According to r2SCAN, the (321) surface of DyV2Ga4 (I4/mmm) has a specific surface energy of 1.55 J m⁻².
At the r2SCAN level, Fe11MoY (No. 44) shows a calculated energy band gap of 0.00 eV.
At the HSE06 level, Se12Te17 (No. 1) shows a calculated minimum direct energy gap of 1.02 eV.
At the r2SCAN+U level, V2F7 (C2/c) shows a bulk modulus B_0 of 27 GPa.
At the r2SCAN level, antiperovskite Mn3NPd shows a shear modulus of 77 GPa and a Young modulus of 194 GPa.
At the r2SCAN+rVV10 level, AgGaSe4Zn2 (No. 121) shows a bulk modulus B_0 of 65 GPa.
According to r2SCAN, GeLaSc (No. 139) has a volume per atom of 26.1 Å3/atom.
At the the RPA on the bulk modulus (on r2SCAN's orbitals) level, CuAl2-type NiTa2 shows a RPA bulk modulus of 223 GPa.
At the r2SCAN level, Sr2Si5N8 (Pmn21) shows a shear modulus of 97 GPa and a Young modulus of 245 GPa.
According to r2SCAN+rVV10, Bi4O7(110) surface (No. 2) has a valence band maximum below the vacuum level of 5.14 eV.
According to r2SCAN, MgO5Zr2 (No. 15) has a volume per atom of 11.9 Å3/atom.
According to r2SCAN, IrKSe2(10-12) surface (No. 164) has a specific surface energy of 0.58 J m⁻².
According to r2SCAN, ThCr2Si2-type As2BaCo2 (No. 139) has a bulk modulus B_0 of 71 GPa.
At the r2SCAN level, InSiS3 (P-31m) shows a bulk modulus B_0 of 26 GPa.
According to r2SCAN, C4Nb3Zr (No. 166) has a shear modulus of 205 GPa and a Young modulus of 498 GPa.
At the r2SCAN level, B3Co10Fe (No. 36) shows a volume per atom of 9.6 Å3/atom.
According to r2SCAN, CePd2Sn2 (No. 11) has a crystallographic density D_x of 8.72 g/cm³, an energy relative to competing phases of -9 meV/atom, a cohesion energy of 4.54 eV per atom and a density of states at the Fermi level of 0.58 per eV per atom.
At the r2SCAN+rVV10 level, AlNa3Te3 (No. 14) shows a shear modulus of 8 GPa and a Young modulus of 22 GPa.
According to r2SCAN, Ag2GaGeLa (No. 129) has a volume per atom of 21.1 Å3/atom.
At the r2SCAN level, Tb2NiB10 (Pbam) shows a crystallographic density D_x of 6.34 g/cm³, an energy relative to competing phases of -30 meV/atom and a density of states at the Fermi level of 0.15 per eV per atom.
At the r2SCAN level, CaPt6Ga4 (P-6m2) shows a bulk modulus B_0 of 171 GPa.
According to r2SCAN, SSc2Se2 (No. 12) has a net magnetic moment μ of 0.00 μB/atom.
At the derived from DFT (r2SCAN) level, AsIn2P (No. 115) shows a r2SCAN mean-field band gap underlying one-shot GW of 0.53 eV.
According to r2SCAN, the (30-31) surface of CaRh3B2 (P6/mmm) has a work function of 3.79 eV.
At the the RPA on a second structure type (on r2SCAN's orbitals) level, half-Heusler PtSnZr shows a RPA total energy of the PbFCl-type polymorph relative to this structure of 338 meV/atom and an absolute RPA energy difference relative to the PbFCl-type structure of 338 meV/atom.
At the r2SCAN+rVV10 level, the (0001) surface of Sb2Te2S (R-3m) shows a specific surface energy of 0.16 J m⁻².
According to r2SCAN+rVV10, BrSbTe (No. 156) has a shear modulus of 14 GPa and a Young modulus of 35 GPa.
At the r2SCAN level, S2UY (No. 166) shows a maximum local moment m_max of 2.43 μB, a magnetic polarization J of 0.40 T, a magnitude of the spin polarization at the Fermi level of 24 % and an energy gain of the FM state over the most stable alternative spin configuration of 7 meV per magnetic atom.
According to r2SCAN, scheelite-type AgO4Tc has a crystallographic density D_x of 5.52 g/cm³, an energy relative to competing phases of -154 meV/atom and a cohesion energy of 4.64 eV per atom.
At the r2SCAN+rVV10 level, NaBaP3O9 (P-1) shows a bulk modulus B_0 of 51 GPa.
According to r2SCAN, RhSn3Sr3 (No. 12) has a net magnetic moment μ of 0.00 μB/atom.
At the r2SCAN level, Cu7Ni (No. 225) shows a bulk modulus B_0 of 172 GPa.